Simulation summary

Calculations on the (11-20) facet of BaLaTe₂ (space group R-3m, No. 166) (7.0 Å thick film) with r²SCAN yield a mean distance to the nearest neighbour of 3.245 Å, a distance between the film's outermost nuclei of 4.809 Å and a shortest distance between two atoms of 3.150 Å.